wurtzite GaN, N–Al defect pair (N_{i}–Al_{Ga}), charge 0, C1 symmetry by RPBE at r²SCAN's lattice -> N–N bond length at the defect 1.378 Å, average Al–N bond length over 4 bonds to the defect Al 1.887 Å
OH-terminated m-ZrO2(-111) (4.5 bridging OH nm⁻²), N atom (bonded to N and C) of intact adsorbed benzotriazole, coverage 0.75 per nm² by r²SCAN+rVV10 (remark: at best metastable, as a reacted form is lower; a bond of the surface opens) -> N–N bond length 1.30 Å, r(N-C) 1.37 Å, vertical position with respect to the top non-H surface atom prior to adsorption 1.9 Å